First-principles data

crystal; symmetry; case; functional; remark; result
the reaction Al(CH3CH(CH2)CH3)3I* → Al(CH3CH(CH2)CH3)3* + I* on Al-terminated Al3Ta(110); -; -; harmonic transition-state theory on optB88-vdW//rev-vdW-DF2; "the same calculation in rev-vdW-DF2 missed its lab check on barriers; only an estimate, as no saddle converged"; "200 °C forward rate constant, log10(k/s⁻¹) 8.7; 300 °C forward rate constant, log10(k/s⁻¹) 9.5; 400 °C forward rate constant, log10(k/s⁻¹) 10.0; log10 k_b (s⁻¹ per site, unit coverages) at 300 °C 10.5"
a single F adatom on bare TiN(100); -; -; rev-vdW-DF2; the same calculation in r2SCAN+rVV10 missed its lab check on barriers; surface migration energy by the hopping mechanism, easiest direction 0.846 eV
the reaction cyclo[CH(SiI3)CHCHCHCH]* → (Cp)* + SiI3* on Si-terminated TiSi(210) (axes b < c < a); -; -; harmonic transition-state theory on optB88-vdW//rev-vdW-DF2; "the same calculation in rev-vdW-DF2 missed its lab check on barriers; an adsorbate has partly split; close to its periodic image, so may depend on the cell's size; a lower minimum than the products' lies just after the saddle"; log10 k_b (s⁻¹ per site, unit coverages) at 300 °C -3.9
monoclinic HfO2; P2_1/c; Br incorporated on the O sublattice, 3-coordinate O site, mean O–Hf bond length 2.08 Å, spin-only moments 0 μB (charge +5) and 1 μB (charge +4); DD-r²SCAN; "it has rearranged away from the named sites; a lower electronic state was found; one charge is never the lowest (negative U); an unsure charge correction; such values missed their lab check"; classical (Franck-Condon) emission energy for radiative electron capture at charge +5 3.75 eV
reaction Ru(dmpd)2* → Ru(CH3C(CH)CHC(CH2)CH3)(dmpd)* + H* on Ru(0001) precovered with 10.1 H per nm²; -; 1.59 nm² cell, dmpd: 2,4-dimethylpentadienyl; r²SCAN+rVV10//rev-vdW-DF2; "the same calculation in rev-vdW-DF2 missed its lab check on clean surfaces' barriers; the barrier may be too high, as the path starts above the reactants' lowest state; the search may have missed a lower arrangement of the layer; any barrier to entering the layer is left out; only an estimate, as no saddle converged"; transition-state energy referenced to the vapour-phase reactant -0.70 eV
otherwise H-covered Si(001)-2×1; -; "reaction SiH2(g) → SiH2* (addition to dangling bonds; the Si atom bridges the two sites) at the two atoms of one dimer (bare Si and bare Si), 2.36 nm² cell"; r²SCAN+rVV10; a structure isn't fully relaxed; ΔZPE of reaction (separated reactants → product) 0.16 eV
dissociation of gaseous Ir(PF3)3⁻ into Ir(PF3)2⁻ and PF3; -; -; ωB97M-V//ωB97X-D3(BJ); not checked against measurements; fragmentation energy at 0 K 2.45 eV
molybdenite (MoS2); P6_3/mmc; Sc incorporated on the Mo sublattice; r²SCAN+rVV10 with HSE06 band edges; "less sure for a partly filled d or f shell; this method missed its lab check"; "(0/1-) charge transition level above the VBM 0.18 eV; (0/1-) charge transition level below the CBM 1.29 eV; (1-/2-) charge transition level above the VBM 0.94 eV; (1-/2-) charge transition level below the CBM 0.54 eV"
PbTiO3 in its perovskite form; -; (001) film at +3% biaxial strain, space group Pmc21, pseudocubic axes a ≤ b; DFT (PBEsol); "the same calculation in PBEsol on the r2SCAN+rVV10 structure missed its lab check; functionals give different space groups"; "ε_∞ along a 6.87; ε_∞ (E ∥ b) 6.87; high-frequency relative permittivity parallel to the c axis 7.32"
gas-phase dissociative electron attachment e⁻ + GeMe2F2 → GeMe2F + F⁻; -; -; B2GP-PLYP-D3(BJ)//ωB97X-D3(BJ); not checked against measurements; E_th (thermochemical, 0 K) 2.37 eV
an isolated pair of neutral Sn atoms; -; lowest electronic state found, head-on collision, by centre-of-mass energy; scalar-relativistic CCSD(T); not checked against measurements; "turning-point distance for a collision energy of 1 eV 2.061 Å; turning-point distance for a collision energy of 3 eV 1.948 Å; turning-point distance for a collision energy of 10 eV 1.745 Å; turning-point distance for a collision energy of 30 eV 1.508 Å; turning-point distance for a collision energy of 100 eV 1.234 Å; turning-point distance for a collision energy of 300 eV 0.993 Å"
pristine Cu(111) against a methylated amorphous SiO2 model of SiOCH bearing 2.8 Si-CH3 and 1.4 OH groups per nm²; -; "initial uptake of bis(ethylcyclopentadienyl)ruthenium after the inhibitor 1,3-dimethylimidazol-2-ylidene (100 Pa; a full layer wherever it stays), precursor partial pressure 10 Pa"; transition-state theory on rev-vdW-DF2//r²SCAN+rVV10 (no better than guessing on published processes); "this method missed its lab check on sticking probabilities; first steps on ideal surfaces, not a film's selectivity; one patch of a glass that a learned potential made; the limits are for a further step that takes 1 s or no time; the slab may have a lower form; this approach missed its lab check on selectivity; uptake on Cu(111) is rough; uptake on SiOCH may be too high"; "lower bound on log10 of the ratio of uptake rates, Cu(111) to SiOCH, at 150 °C -8.1; upper bound of log_10(r_Cu(111)/r_SiOCH), r = uptake rate, at 150 °C -5.2"